Calculated properties

* D022 HfAl3 in I4/mmm: PBEsol basal-plane resistivity due to electron-phonon scattering at 300 K 9.591 μΩ cm, ρ_c (phonon-limited, 300 K) 10.30 μΩ cm, electron-phonon coupling strength λ 0.202, electronic mean free path at T = 300 K 16.36 nm
* cadmium oxide in Fm-3m: PBE (remark: doubtful) density of states within about 0.4 eV of the Fermi energy 0.048 states/eV per atom